First-principles data

crystal & space group & system & method & remark & result \\
\hline
Nb$_{4}$CO$_{2}$N & P4/mmm, tetragonal & - & mTASK & - & density of states within about 0.4 eV of the Fermi level 0.457 states/eV per atom \\
V2Zr2Se7Te & Pm & - & vdW-DF2 & - & density of states within about 0.4 eV of the Fermi level 0.542 states/eV per atom; spin polarisation near the Fermi level 65.20 %; largest spin moment on one atom 1.282 μB \\
W$_{3}$NbS$_{3}$Se$_{5}$ & P3m1, trigonal & +2% biaxial strain in the (0001) plane & DFT (LDA) & - & density of states within about 0.4 eV of the Fermi level 0.247 states/eV per atom \\
CoFeLa$_{6}$C$_{8}$ & P$\bar{1}$, triclinic & - & AM05 & - & density of states within about 0.4 eV of the Fermi level 0.465 states/eV per atom \\
C10H12Cl2AgN4O2 & P-1 & at 6 GPa & optB86b-vdW & doubtful: the average over energy may be far from the value at the Fermi level itself, and can even change the other way & density of states within about 0.4 eV of the Fermi level 0.086 states/eV per atom \\
AlAu$_{6}$Co & P4/mmm, tetragonal & - & DFT-r2SCAN & not the ground state & density of states within about 0.4 eV of the Fermi level 0.545 states/eV per atom; largest spin moment on one atom 2.135 μB \\
Ni$_{2}$PtPd$_{5}$Co$_{4}$ & P1, triclinic & P1 order with 25% unlike pairs & DFT-PBEsol & - & density of states within about 0.4 eV of the Fermi level 1.175 states/eV per atom; spin polarisation near the Fermi level -61.52 %; largest spin moment on one atom 1.973 μB; energy relative to the P1 order with 40% unlike pairs -9.073 meV/atom \\
ordered TaCo$_{6}$Al$_{0.5}$Ga$_{0.5}$ & I4/mmm, tetragonal & - & DFT-r2SCAN & - & density of states within about 0.4 eV of the Fermi level 0.819 states/eV per atom; spin polarisation near the Fermi level -73.98 %; largest spin moment on one atom 1.782 μB \\
Ta$_{3}$HfSi$_{2}$C$_{6}$ & P3m1, trigonal & - & DFT-PBEsol & - & density of states within about 0.4 eV of the Fermi level 0.264 states/eV per atom \\
InNi$_{2}$ & Pnma, orthorhombic & - & DFT-r2SCAN & - & density of states within about 0.4 eV of the Fermi level 0.738 states/eV per atom \\
Nb6C5As & P-31m & - & DFT (LDA) & - & density of states within about 0.4 eV of the Fermi level 0.494 states/eV per atom \\
CrRhPtPd & P4mm & - & DFT (LDA) & - & density of states within about 0.4 eV of the Fermi level 1.082 states/eV per atom; largest spin moment on one atom 1.641 μB \\
URe2 & Cmcm & +2% biaxial strain in the (001) plane & HSE12s & - & density of states within about 0.4 eV of the Fermi level 0.811 states/eV per atom \\
Ta2AsP & Imm2 & Imm2 order with 17% unlike pairs & DFT-r2SCAN & - & density of states within about 0.4 eV of the Fermi level 0.179 states/eV per atom \\
ordered Pt$_{2}$AgIn$_{0.5}$Ga$_{0.5}$ & P4/mmm, tetragonal & -2% biaxial strain in the (001) plane & DFT-r2SCAN & - & density of states within about 0.4 eV of the Fermi level 0.277 states/eV per atom; energy relative to the unstrained cell 7.634 meV/atom; mean in-plane stress, positive in tension -3.587 GPa \\
PtVS$_{3}$Se & P3m1, trigonal & no spin & DFT (LDA) & - & density of states within about 0.4 eV of the Fermi level 0.482 states/eV per atom \\
C8H7Cl4N2O2 & P21/m & at 3 GPa & HSE06+D3(BJ) & - & density of states within about 0.4 eV of the Fermi level 0.029 states/eV per atom \\
Ni$_{9}$GdMg$_{2}$ & R$\bar{3}$m, rhombohedral & - & TASK & - & density of states within about 0.4 eV of the Fermi level 0.817 states/eV per atom; largest spin moment on one atom 6.742 μB \\
PbCoS2 & P4/nmm & spins alternating (110) planes & GAM & - & density of states within about 0.4 eV of the Fermi level 0.579 states/eV per atom \\
AlIr$_{6}$Li$_{5}$ & Immm, orthorhombic & - & r²SCAN+SOC & - & density of states within about 0.4 eV of the Fermi level 0.806 states/eV per atom \\
Cr$_{5}$CuSe$_{8}$ & F$\bar{4}$3m, cubic & - & PBEsol+SOC & - & density of states within about 0.4 eV of the Fermi level 0.304 states/eV per atom; largest spin moment on one atom 3.300 μB; largest orbital moment on one atom, in size 0.011 μB \\
CrCu$_{2}$Se$_{4}$ & Aem2, orthorhombic & - & DFT (LDA) & - & density of states within about 0.4 eV of the Fermi level 0.593 states/eV per atom; spin polarisation near the Fermi level 23.94 %; largest spin moment on one atom 1.274 μB \\
Al$_{2}$CuIr$_{2}$MnZr$_{2}$ & P$\bar{4}$m2, tetragonal & P-4m2 order with 33% unlike pairs & DFT-PBEsol & - & density of states within about 0.4 eV of the Fermi level 0.603 states/eV per atom; energy relative to the P-4m2 order with 100% unlike pairs 94.47 meV/atom \\
PtCu$_{3}$RuTa & R3m, rhombohedral & - & PBEsol+SOC & - & density of states within about 0.4 eV of the Fermi level 0.819 states/eV per atom \\